Simulation summary

formula, space group, method, result
Ag3 F7 Rh1, Cm, r²SCAN, "electrons per atom (filled shells, Ag 4d) 9.8; band centre from the Fermi level (filled shells, Ag 4d) -1.66 eV; electrons per atom (filled shells, Rh 4d) 6.9; band centre from the Fermi level (filled shells, Rh 4d) -2.53 eV; electrons per atom (filled shells, F 2p) 5.6; band centre from the Fermi level (filled shells, F 2p) -4.46 eV"
β-BiB₃O₆, -, r²SCAN, "electrons per atom (filled shells, O 2p) 4.9; band centre from the valence band top (filled shells, O 2p) -3.31 eV"
Ba1 O1 Sn1 Te1, Pnma, r²SCAN+rVV10, "electrons per atom (filled shells, Ba 5p) 5.9; band centre from the valence band top (filled shells, Ba 5p) -12.67 eV; electrons per atom (filled shells, Sn 5s) 1.7; band centre from the valence band top (filled shells, Sn 5s) -5.72 eV; electrons per atom (filled shells, Sn 5p) 1.7; band centre from the valence band top (filled shells, Sn 5p) -3.19 eV"
Cs2 F6 Rb1 Sc1, I4/m, r²SCAN, "electrons per atom (filled shells, Cs 5p) 5.9; band centre from the valence band top (filled shells, Cs 5p) -4.55 eV; electrons per atom (filled shells, Rb 4p) 6.0; band centre from the valence band top (filled shells, Rb 4p) -6.60 eV; electrons per atom (filled shells, Sc 3d) 1.0; band centre from the valence band top (filled shells, Sc 3d) -1.36 eV"
At1 Cl4 Fr1, C2/c, r²SCAN+rVV10, "electrons per atom (filled shells, At 6p) 3.8; electrons per atom (filled shells, Cl 3p) 5.5; band centre from the valence band top (filled shells, Cl 3p) -1.91 eV"
Hf2 Zn1 Zr1, P2/m, r²SCAN, "electrons per atom (filled shells, Hf 5d) 3.1; band centre from the Fermi level (filled shells, Hf 5d) -1.80 eV; electrons per atom (filled shells, Zr 4d) 3.4; band centre from the Fermi level (filled shells, Zr 4d) -1.63 eV; electrons per atom (filled shells, Zn 3d) 9.9; band centre from the Fermi level (filled shells, Zn 3d) -7.33 eV"
Ga1 Mn1 V6, Amm2, r²SCAN, "electrons per atom (filled shells, Ga 4p) 2.8; band centre from the Fermi level (filled shells, Ga 4p) -2.95 eV"
Co3 Mg1 O14 P4, P2₁/c, r²SCAN+U, "electrons per atom (filled shells, Co 3d) 7.2; band centre from the valence band top (filled shells, Co 3d) -2.46 eV; electrons per atom (filled shells, P 3p) 1.1; band centre from the valence band top (filled shells, P 3p) -6.17 eV; electrons per atom (filled shells, O 2p) 5.1; band centre from the valence band top (filled shells, O 2p) -3.80 eV"
SrRuF6, C2, r²SCAN, "electrons per atom (filled shells, Ru 4d) 5.5; band centre from the valence band top (filled shells, Ru 4d) -4.03 eV; electrons per atom (filled shells, F 2p) 5.6; band centre from the valence band top (filled shells, F 2p) -4.76 eV"
Ag1 Pd1 Y2, P4/mmm, r²SCAN, "electrons per atom (filled shells, Y 4d) 2.1; band centre from the Fermi level (filled shells, Y 4d) -2.09 eV; electrons per atom (filled shells, Pd 4d) 9.3; band centre from the Fermi level (filled shells, Pd 4d) -3.35 eV; electrons per atom (filled shells, Ag 4d) 9.7; band centre from the Fermi level (filled shells, Ag 4d) -5.33 eV"
C12H10Cl2HgN4O2, P2/c, r²SCAN+rVV10, "electrons per atom (filled shells, Hg 5d) 9.9; band centre from the valence band top (filled shells, Hg 5d) -5.28 eV; electrons per atom (filled shells, C 2p) 2.6; band centre from the valence band top (filled shells, C 2p) -5.06 eV; electrons per atom (filled shells, O 2p) 4.7; band centre from the valence band top (filled shells, O 2p) -3.15 eV"
Mo1 Nb6 Ta1, Cmmm, r²SCAN, "electrons per atom (filled shells, Ta 5d) 3.9; band centre from the Fermi level (filled shells, Ta 5d) -1.72 eV; electrons per atom (filled shells, Nb 4d) 4.2; band centre from the Fermi level (filled shells, Nb 4d) -1.75 eV; electrons per atom (filled shells, Mo 4d) 5.3; band centre from the Fermi level (filled shells, Mo 4d) -1.84 eV"
Cd1 Cl6 In2 Mn1, R3̄, r²SCAN+U+rVV10, "electrons per atom (filled shells, Cd 4d) 10; band centre from the valence band top (filled shells, Cd 4d) -7.66 eV; electrons per atom (filled shells, Mn 3d) 5.2; band centre from the valence band top (filled shells, Mn 3d) -3.06 eV; electrons per atom (filled shells, In 5s) 2.0; band centre from the valence band top (filled shells, In 5s) -1.70 eV"
Br6 Ga1 Tl5, C2/m, r²SCAN+rVV10, "electrons per atom (filled shells, Tl 6s) 1.9; band centre from the valence band top (filled shells, Tl 6s) -4.12 eV; electrons per atom (filled shells, Tl 6p) 0.8; electrons per atom (filled shells, Ga 4s) 1.9; band centre from the valence band top (filled shells, Ga 4s) -3.21 eV; electrons per atom (filled shells, Ga 4p) 0.9"
B5 Lu3 O12, Pmna, r²SCAN, "electrons per atom (filled shells, O 2p) 4.9; band centre from the valence band top (filled shells, O 2p) -3.25 eV"
Sc2RuPt3Si4, P-4m2, r²SCAN, "electrons per atom (filled shells, Si 3p) 2.9; band centre from the Fermi level (filled shells, Si 3p) -4.50 eV"
As4 Cu3 F6 O6, I23, r²SCAN+U, "electrons per atom (filled shells, O 2p) 5.0; band centre from the valence band top (filled shells, O 2p) -4.04 eV; electrons per atom (filled shells, F 2p) 5.7; band centre from the valence band top (filled shells, F 2p) -2.73 eV"
Y3Mg2Ir2PdZn, Amm2, r²SCAN, "electrons per atom (filled shells, Y 4d) 2.2; band centre from the Fermi level (filled shells, Y 4d) -2.55 eV; electrons per atom (filled shells, Ir 5d) 8.3; band centre from the Fermi level (filled shells, Ir 5d) -2.45 eV; electrons per atom (filled shells, Pd 4d) 9.5; band centre from the Fermi level (filled shells, Pd 4d) -3.53 eV"
As1 Fe1 Zr2, P2₁/m, r²SCAN, "electrons per atom (filled shells, As 4p) 3.8; band centre from the Fermi level (filled shells, As 4p) -4.14 eV"
LiBrO₄·H₂O, C2/c, r²SCAN, "electrons per atom (filled shells, H 1s) 0.4; band centre from the valence band top (filled shells, H 1s) -5.88 eV; electrons per atom (filled shells, Br 4p) 1.7; band centre from the valence band top (filled shells, Br 4p) -6.07 eV; electrons per atom (filled shells, O 2p) 4.8; band centre from the valence band top (filled shells, O 2p) -2.10 eV"
Br6 Ca1 Na1 U1, P3̄1c, r²SCAN+U, "electrons per atom (filled shells, U 6d) 1.7; electrons per atom (filled shells, U 5f) 3.2; band centre from the valence band top (filled shells, U 5f) -0.08 eV; electrons per atom (filled shells, Br 4p) 5.5; band centre from the valence band top (filled shells, Br 4p) -3.33 eV"
As2 Ba1 Ce1 Pt2, P3̄m1, r²SCAN, "electrons per atom (filled shells, Pt 5d) 9.1; band centre from the Fermi level (filled shells, Pt 5d) -3.17 eV; electrons per atom (filled shells, As 4s) 1.6; band centre from the Fermi level (filled shells, As 4s) -11.11 eV; electrons per atom (filled shells, As 4p) 3.9; band centre from the Fermi level (filled shells, As 4p) -3.08 eV"
Al5 Ir3 La1, Pnma, r²SCAN, "electrons per atom (filled shells, Al 3p) 2.1; band centre from the Fermi level (filled shells, Al 3p) -3.86 eV"
Gd1 H8 Pu2, Immm, r²SCAN, "electrons per atom (filled shells, Gd 5d) 1.8; band centre from the Fermi level (filled shells, Gd 5d) -4.67 eV; electrons per atom (filled shells, Gd 4f) 7.1; band centre from the Fermi level (filled shells, Gd 4f) -6.10 eV; electrons per atom (filled shells, Pu 6d) 2.1; band centre from the Fermi level (filled shells, Pu 6d) -4.95 eV"